DFT results

With r²SCAN+rVV10 with HSE06 band edges, we obtain for a C2/m Ga<sub>4</sub>GeO<sub>8</sub> (001)/R-3m CuFeO<sub>2</sub> (01-12) heterostructure a valence band step from CuFeO<sub>2</sub> to Ga<sub>4</sub>GeO<sub>8</sub> of -2.38 eV and a conduction band step from CuFeO<sub>2</sub> to Ga<sub>4</sub>GeO<sub>8</sub> of 0.15 eV. Calculations on I-42d ZnSnSb2(100) on F-43m AlSb(100), fit 2 with r²SCAN+rVV10 with HSE06 band edges (remark: not checked against measurements) yield a valence band step from AlSb to ZnSnSb<sub>2</sub> of 0.56 eV and a conduction band step from AlSb to ZnSnSb<sub>2</sub> of -0.63 eV. With r²SCAN+rVV10 with HSE06 band edges, we obtain for P-31m BaSb2O6(10-11) on Pmc21 AlGaN2(010) [wurtzite (10-10)] a valence band step from AlGaN<sub>2</sub> to BaSb<sub>2</sub>O<sub>6</sub> of -1.55 eV and a conduction band step from AlGaN<sub>2</sub> to BaSb<sub>2</sub>O<sub>6</sub> of -1.07 eV. With hybrid DFT (HSE06), we obtain for a P-4m2 InGaSb<sub>2</sub> (112) [zincblende (110)]/F-43m InAs (110) heterostructure, lattice match 2 (remark: not checked against measurements) a valence band step from InAs to InGaSb<sub>2</sub> of 0.71 eV and a conduction band step from InAs to InGaSb<sub>2</sub> of 0.54 eV. Calculations on a F-43m BeTe (110)/R-3m CuInO<sub>2</sub> (11-20) heterostructure with r²SCAN+rVV10 with HSE06 band edges yield a valence band step from CuInO<sub>2</sub> to BeTe of 0.71 eV and a conduction band step from CuInO<sub>2</sub> to BeTe of 1.41 eV. With r²SCAN+rVV10 with HSE06 band edges, we obtain for F-43m CuBr(100) on Cmc21 SrBi2Ta2O9(100) a valence band step from SrBi<sub>2</sub>Ta<sub>2</sub>O<sub>9</sub> to CuBr of 2.61 eV and a conduction band step from SrBi<sub>2</sub>Ta<sub>2</sub>O<sub>9</sub> to CuBr of 1.07 eV. With r²SCAN+rVV10 with dielectric-dependent hybrid r²SCAN band edges, we obtain for P-4m2 AlInAs2(001) [zincblende (100)] on I-42d ZnSnAs2(100), fit 3 (remark: not checked against measurements) a valence band step from ZnSnAs<sub>2</sub> to AlInAs<sub>2</sub> of -0.46 eV and a conduction band step from ZnSnAs<sub>2</sub> to AlInAs<sub>2</sub> of 0.51 eV. Calculations on a F-43m CuCl (110)/P-4m2 Ga<sub>2</sub>AsP (100) [zincblende (110)] heterostructure, lattice match 3 with r²SCAN+rVV10 with HSE06 band edges (remark: this method missed its lab check) yield a valence band step from Ga<sub>2</sub>AsP to CuCl of -0.21 eV and a conduction band step from Ga<sub>2</sub>AsP to CuCl of 0.40 eV. Calculations on P-4m2 CdZnTe2(100) [zincblende (110)] on F-43m CdSe(110) with r²SCAN+rVV10 (remark: not checked against measurements) yield a valence band step from CdSe to CdZnTe<sub>2</sub> of 0.74 eV and a conduction band step from CdSe to CdZnTe<sub>2</sub> of 0.94 eV. With r²SCAN+rVV10 with HSE06 band edges, we obtain for a P-4m2 Si<sub>3</sub>Ge (210) [diamond structure (310)]/Ibam SiSe<sub>2</sub> (110) heterostructure a valence band step from SiSe<sub>2</sub> to Si<sub>3</sub>Ge of 1.76 eV and a conduction band step from SiSe<sub>2</sub> to Si<sub>3</sub>Ge of -0.07 eV. With r²SCAN+rVV10 with HSE06 band edges, we obtain for a P6<sub>3</sub>mc ZnO (0001)A/Cccm SrGa<sub>2</sub>Te<sub>4</sub> (010) heterostructure a valence band step from SrGa<sub>2</sub>Te<sub>4</sub> to ZnO of -1.33 eV and a conduction band step from SrGa<sub>2</sub>Te<sub>4</sub> to ZnO of 0.35 eV. With r²SCAN+rVV10 with HSE06 band edges, we obtain for a P2<sub>1</sub>/c SrNb<sub>2</sub>O<sub>6</sub> (010)/I-42d ZnGeAs<sub>2</sub> (110) heterostructure a valence band step from ZnGeAs<sub>2</sub> to SrNb<sub>2</sub>O<sub>6</sub> of -3.75 eV and a conduction band step from ZnGeAs<sub>2</sub> to SrNb<sub>2</sub>O<sub>6</sub> of -0.26 eV. Calculations on a Fm-3m SrS (100)/R-3m RbHoSe<sub>2</sub> (0001) heterostructure with r²SCAN+rVV10 with HSE06 band edges (remark: 4f levels left out) yield a valence band step from RbHoSe<sub>2</sub> to SrS of -3.11 eV and a conduction band step from RbHoSe<sub>2</sub> to SrS of -2.26 eV. With hybrid DFT (HSE06), we obtain for I-42d AgInSe2(110) on F-43m InP(110) (remark: not checked against measurements) a valence band step from InP to AgInSe<sub>2</sub> of -0.06 eV and a conduction band step from InP to AgInSe<sub>2</sub> of -0.56 eV. Calculations on a F-43m ZnS (110)/F-43m SiGe (110) heterostructure with r²SCAN+rVV10 with HSE06 band edges (remark: not checked against measurements) yield a valence band step from SiGe to ZnS of -2.05 eV and a conduction band step from SiGe to ZnS of 0.34 eV. Calculations on an Im-3 IrP<sub>3</sub> (100)/I4<sub>1</sub>/amd BaCu<sub>2</sub>O<sub>2</sub> (001) heterostructure with r²SCAN+rVV10 with HSE06 band edges yield a valence band step from BaCu<sub>2</sub>O<sub>2</sub> to IrP<sub>3</sub> of 1.14 eV and a conduction band step from BaCu<sub>2</sub>O<sub>2</sub> to IrP<sub>3</sub> of -0.75 eV. Calculations on a P4<sub>2</sub>/nmc ZrO<sub>2</sub> (001)/P3<sub>1</sub>21 Te (10-10) heterostructure with r²SCAN+rVV10 with HSE06 band edges yield a valence band step from Te to ZrO<sub>2</sub> of -3.48 eV and a conduction band step from Te to ZrO<sub>2</sub> of 1.80 eV. With r²SCAN+rVV10 with HSE06 band edges, we obtain for a P4<sub>2</sub>/mnm MgTa<sub>2</sub>O<sub>6</sub> (100)/P-4m2 HgCdTe<sub>2</sub> (001) [zincblende (100)] heterostructure a valence band step from HgCdTe<sub>2</sub> to MgTa<sub>2</sub>O<sub>6</sub> of -3.35 eV and a conduction band step from HgCdTe<sub>2</sub> to MgTa<sub>2</sub>O<sub>6</sub> of 0.66 eV. Calculations on Pnma SrZrO3(001) on Pbcn Rh2S3(001) with r²SCAN+rVV10 with HSE06 band edges yield a valence band step from Rh<sub>2</sub>S<sub>3</sub> to SrZrO<sub>3</sub> of -2.41 eV and a conduction band step from Rh<sub>2</sub>S<sub>3</sub> to SrZrO<sub>3</sub> of 1.75 eV. With r²SCAN+rVV10 with HSE06 band edges, we obtain for a F-43m GaP (100)/P4<sub>2</sub>/nmc HfO<sub>2</sub> (001) heterostructure a valence band step from HfO<sub>2</sub> to GaP of 4.07 eV and a conduction band step from HfO<sub>2</sub> to GaP of -0.02 eV. Calculations on an I-42d MgGeP<sub>2</sub> (001)/I-42d CdSnP<sub>2</sub> (100) heterostructure with r²SCAN+rVV10 with HSE06 band edges (remark: not checked against measurements) yield a valence band step from CdSnP<sub>2</sub> to MgGeP<sub>2</sub> of -0.33 eV and a conduction band step from CdSnP<sub>2</sub> to MgGeP<sub>2</sub> of 0.56 eV. With hybrid DFT (HSE06), we obtain for a F-43m CuCl (110)/F-43m SiGe (110) heterostructure (remark: this method missed its lab check) a valence band step from SiGe to CuCl of -2.42 eV and a conduction band step from SiGe to CuCl of -1.09 eV. Calculations on a F-43m AlP (111)A/R3m InSe (0001) heterostructure with r²SCAN+rVV10 with HSE06 band edges yield a valence band step from InSe to AlP of -1.21 eV and a conduction band step from InSe to AlP of -0.07 eV. Calculations on a P-3m1 Ge<sub>2</sub>Sb<sub>2</sub>Te<sub>5</sub> (0001)/I-42m Ag<sub>2</sub>ZnSnS<sub>4</sub> (110) heterostructure with r²SCAN+rVV10 with HSE06 band edges yield a valence band step from Ag<sub>2</sub>ZnSnS<sub>4</sub> to Ge<sub>2</sub>Sb<sub>2</sub>Te<sub>5</sub> of 0.79 eV and a conduction band step from Ag<sub>2</sub>ZnSnS<sub>4</sub> to Ge<sub>2</sub>Sb<sub>2</sub>Te<sub>5</sub> of -0.20 eV.